Computed values

Ba2Pd4ZnAs3 (space group P-4m2, #115) by r2SCAN => CIELAB lightness L* 74, CIELAB a* 10, b* value 20, CIE 1976 a,b chroma 22
ordered RbMg0.5Cd0.5Cl3 (space group R-3m, #166) by HSE06 => computed direct band gap 5.10 eV, computed E_g (with SOC) 5.09 eV